Calculated properties

YIn3S6 (space group #11), sulfur on the indium site, Wyck. 2e, frac. coords [0.6, 0.25, 0.17] / r2SCAN with HSE06 band edges / (+3/+1) transition level above the valence band 0.52 eV / (+3/+1) transition level below the conduction band 1.45 eV / (+1/-1) transition level above the valence band 0.80 eV / (+1/-1) transition level below the conduction band 1.17 eV